DFT results

crystal; space group; functional; result
CaAg5Al7; Imm2; r2SCAN; "current spin polarisation (positive for majority spin) 0.00 %; minimum plasma frequency over all directions 4.49 eV; free-carrier plasma frequency along the direction where it is highest 5.16 eV; resistivity scaling figure of merit ρ0 × λ 18.3 10⁻¹⁶ Ω m²; resistivity × electron MFP, best axis 16.1 10⁻¹⁶ Ω m²; (ρλ)_max (worst axis) 20.9 10⁻¹⁶ Ω m²"
Co₂HfSi₂; Pbcm; r2SCAN; "current spin polarisation (positive for majority spin) 53 %; minimum plasma frequency over all directions 2.47 eV; free-carrier plasma frequency along the direction where it is highest 3.24 eV; resistivity scaling figure of merit ρ0 × λ 19.5 10⁻¹⁶ Ω m²; resistivity × electron MFP, best axis 14.5 10⁻¹⁶ Ω m²; (ρλ)_max (worst axis) 27.0 10⁻¹⁶ Ω m²"
Ni₂ZrHf; Pmma; r2SCAN; "current spin polarisation (positive for majority spin) 0.00 %; minimum plasma frequency over all directions 3.29 eV; free-carrier plasma frequency along the direction where it is highest 4.17 eV; resistivity scaling figure of merit ρ0 × λ 16.0 10⁻¹⁶ Ω m²; resistivity × electron MFP, best axis 12.2 10⁻¹⁶ Ω m²; (ρλ)_max (worst axis) 19.9 10⁻¹⁶ Ω m²"
Al₄Ra; I4/mmm; r2SCAN; "current spin polarisation (positive for majority spin) 0.00 %; minimum plasma frequency over all directions 2.07 eV; free-carrier plasma frequency along the direction where it is highest 4.19 eV; resistivity scaling figure of merit ρ0 × λ 29.2 10⁻¹⁶ Ω m²; resistivity × electron MFP, best axis 22.4 10⁻¹⁶ Ω m²; (ρλ)_max (worst axis) 75.7 10⁻¹⁶ Ω m²"
B20 NiSi; -; r2SCAN; "current spin polarisation (positive for majority spin) 0.00 %; minimum plasma frequency over all directions 2.87 eV; free-carrier plasma frequency along the direction where it is highest 2.87 eV; resistivity scaling figure of merit ρ0 × λ 21.8 10⁻¹⁶ Ω m²; resistivity × electron MFP, best axis 21.8 10⁻¹⁶ Ω m²; (ρλ)_max (worst axis) 21.8 10⁻¹⁶ Ω m²"
Cd₁₂Hg₂Au₆Pd₅Rh₂; Cmmm; r2SCAN; current spin polarisation (positive for majority spin) 0.00 %
Co₂SmSi₂; I4/mmm; r2SCAN; "current spin polarisation (positive for majority spin) 0.00 %; minimum plasma frequency over all directions 3.42 eV; free-carrier plasma frequency along the direction where it is highest 5.12 eV; resistivity scaling figure of merit ρ0 × λ 14.8 10⁻¹⁶ Ω m²; resistivity × electron MFP, best axis 10.5 10⁻¹⁶ Ω m²; (ρλ)_max (worst axis) 18.5 10⁻¹⁶ Ω m²"
Al₇ZnOs₅; I4mm; r2SCAN; "current spin polarisation (positive for majority spin) 0.00 %; minimum plasma frequency over all directions 1.10 eV; free-carrier plasma frequency along the direction where it is highest 4.96 eV; resistivity scaling figure of merit ρ0 × λ 17.7 10⁻¹⁶ Ω m²; resistivity × electron MFP, best axis 12.2 10⁻¹⁶ Ω m²; (ρλ)_max (worst axis) 160.3 10⁻¹⁶ Ω m²"
Al₃FeMo₂; R3̄m; r2SCAN; "current spin polarisation (positive for majority spin) -10 %; minimum plasma frequency over all directions 3.27 eV; free-carrier plasma frequency along the direction where it is highest 3.87 eV; resistivity scaling figure of merit ρ0 × λ 14.1 10⁻¹⁶ Ω m²; resistivity × electron MFP, best axis 12.9 10⁻¹⁶ Ω m²; (ρλ)_max (worst axis) 17.1 10⁻¹⁶ Ω m²"
Ir₂Mo; Cmcm; r2SCAN; "current spin polarisation (positive for majority spin) 0.00 %; minimum plasma frequency over all directions 4.50 eV; free-carrier plasma frequency along the direction where it is highest 7.26 eV; resistivity scaling figure of merit ρ0 × λ 8.1 10⁻¹⁶ Ω m²; resistivity × electron MFP, best axis 5.7 10⁻¹⁶ Ω m²; (ρλ)_max (worst axis) 13.8 10⁻¹⁶ Ω m²"
Ni2Si; Pnma; r2SCAN; "current spin polarisation (positive for majority spin) 0.00 %; minimum plasma frequency over all directions 4.22 eV; free-carrier plasma frequency along the direction where it is highest 4.54 eV; resistivity scaling figure of merit ρ0 × λ 11.6 10⁻¹⁶ Ω m²; resistivity × electron MFP, best axis 10.7 10⁻¹⁶ Ω m²; (ρλ)_max (worst axis) 12.7 10⁻¹⁶ Ω m²"
Cu₃NiW₂Ti₃; I4mm; r2SCAN; "current spin polarisation (positive for majority spin) 0.00 %; minimum plasma frequency over all directions 1.97 eV; free-carrier plasma frequency along the direction where it is highest 4.24 eV; resistivity scaling figure of merit ρ0 × λ 14.7 10⁻¹⁶ Ω m²; resistivity × electron MFP, best axis 11.0 10⁻¹⁶ Ω m²; (ρλ)_max (worst axis) 45.3 10⁻¹⁶ Ω m²"
Al₃OsTa₂; P6₃/mmc; r2SCAN; "current spin polarisation (positive for majority spin) 0.00 %; minimum plasma frequency over all directions 3.44 eV; free-carrier plasma frequency along the direction where it is highest 3.58 eV; resistivity scaling figure of merit ρ0 × λ 15.1 10⁻¹⁶ Ω m²; resistivity × electron MFP, best axis 15.1 10⁻¹⁶ Ω m²; (ρλ)_max (worst axis) 15.2 10⁻¹⁶ Ω m²"
hexagonal Laves phase Al₂Zr; -; r2SCAN; "current spin polarisation (positive for majority spin) 0.00 %; minimum plasma frequency over all directions 1.86 eV; free-carrier plasma frequency along the direction where it is highest 2.19 eV; resistivity scaling figure of merit ρ0 × λ 41.0 10⁻¹⁶ Ω m²; resistivity × electron MFP, best axis 37.0 10⁻¹⁶ Ω m²; (ρλ)_max (worst axis) 43.4 10⁻¹⁶ Ω m²"
AlPtSc; P6₃/mmc; r2SCAN; "current spin polarisation (positive for majority spin) 0.00 %; minimum plasma frequency over all directions 4.61 eV; free-carrier plasma frequency along the direction where it is highest 6.07 eV; resistivity scaling figure of merit ρ0 × λ 12.9 10⁻¹⁶ Ω m²; resistivity × electron MFP, best axis 9.1 10⁻¹⁶ Ω m²; (ρλ)_max (worst axis) 16.4 10⁻¹⁶ Ω m²"
Cu₂SrSi; P6₃/mmc; r2SCAN; "current spin polarisation (positive for majority spin) 0.00 %; minimum plasma frequency over all directions 3.23 eV; free-carrier plasma frequency along the direction where it is highest 5.68 eV; resistivity scaling figure of merit ρ0 × λ 15.9 10⁻¹⁶ Ω m²; resistivity × electron MFP, best axis 13.0 10⁻¹⁶ Ω m²; (ρλ)_max (worst axis) 28.6 10⁻¹⁶ Ω m²"
HfNi4Zn; F-43m; r2SCAN; "current spin polarisation (positive for majority spin) 0.00 %; minimum plasma frequency over all directions 3.52 eV; free-carrier plasma frequency along the direction where it is highest 3.52 eV; resistivity scaling figure of merit ρ0 × λ 12.1 10⁻¹⁶ Ω m²; resistivity × electron MFP, best axis 12.1 10⁻¹⁶ Ω m²; (ρλ)_max (worst axis) 12.1 10⁻¹⁶ Ω m²"
L12 Ir₃Ta; Pm3̄m; r2SCAN; "current spin polarisation (positive for majority spin) 0.00 %; minimum plasma frequency over all directions 5.45 eV; free-carrier plasma frequency along the direction where it is highest 5.45 eV; resistivity scaling figure of merit ρ0 × λ 13.7 10⁻¹⁶ Ω m²; resistivity × electron MFP, best axis 13.7 10⁻¹⁶ Ω m²; (ρλ)_max (worst axis) 13.7 10⁻¹⁶ Ω m²"
Al₃IrTa₂; P4/mmm; r2SCAN; "current spin polarisation (positive for majority spin) 0.00 %; minimum plasma frequency over all directions 4.17 eV; free-carrier plasma frequency along the direction where it is highest 4.82 eV; resistivity scaling figure of merit ρ0 × λ 17.0 10⁻¹⁶ Ω m²; resistivity × electron MFP, best axis 15.1 10⁻¹⁶ Ω m²; (ρλ)_max (worst axis) 18.1 10⁻¹⁶ Ω m²"
AlMn; Pmma; r2SCAN; "current spin polarisation (positive for majority spin) 0.00 %; minimum plasma frequency over all directions 2.71 eV; free-carrier plasma frequency along the direction where it is highest 3.05 eV; resistivity scaling figure of merit ρ0 × λ 20.7 10⁻¹⁶ Ω m²; resistivity × electron MFP, best axis 19.2 10⁻¹⁶ Ω m²; (ρλ)_max (worst axis) 22.8 10⁻¹⁶ Ω m²"
HfNi6Si4; P-6m2; r2SCAN; "current spin polarisation (positive for majority spin) 0.00 %; minimum plasma frequency over all directions 2.92 eV; free-carrier plasma frequency along the direction where it is highest 3.57 eV; resistivity scaling figure of merit ρ0 × λ 15.0 10⁻¹⁶ Ω m²; resistivity × electron MFP, best axis 11.5 10⁻¹⁶ Ω m²; (ρλ)_max (worst axis) 17.7 10⁻¹⁶ Ω m²"
Rh₃Re₂W; Pmma; r2SCAN; "current spin polarisation (positive for majority spin) 0.00 %; minimum plasma frequency over all directions 4.67 eV; free-carrier plasma frequency along the direction where it is highest 5.88 eV; resistivity scaling figure of merit ρ0 × λ 10.3 10⁻¹⁶ Ω m²; resistivity × electron MFP, best axis 9.0 10⁻¹⁶ Ω m²; (ρλ)_max (worst axis) 14.0 10⁻¹⁶ Ω m²"
AlCo₆Ge; P4/mmm; r2SCAN; "current spin polarisation (positive for majority spin) 91 %; minimum plasma frequency over all directions 5.65 eV; free-carrier plasma frequency along the direction where it is highest 6.01 eV; resistivity scaling figure of merit ρ0 × λ 11.4 10⁻¹⁶ Ω m²; resistivity × electron MFP, best axis 11.2 10⁻¹⁶ Ω m²; (ρλ)_max (worst axis) 11.9 10⁻¹⁶ Ω m²"
Os₃Ru₂V; P6̄2m; r2SCAN; "current spin polarisation (positive for majority spin) 0.00 %; minimum plasma frequency over all directions 5.13 eV; free-carrier plasma frequency along the direction where it is highest 5.82 eV; resistivity scaling figure of merit ρ0 × λ 7.1 10⁻¹⁶ Ω m²; resistivity × electron MFP, best axis 5.3 10⁻¹⁶ Ω m²; (ρλ)_max (worst axis) 8.6 10⁻¹⁶ Ω m²"